Within DFT-HSE06, hexagonal Co<sub>3</sub>Ir<sub>3</sub>W<sub>2</sub> (P-6m2) is found to have a DOS within ~0.4 eV of E<sub>F</sub> of 0.301 states/eV per atom, a spin polarization near the Fermi level of -14.46 % and a maximum site-projected spin moment of 1.760 Bohr magnetons.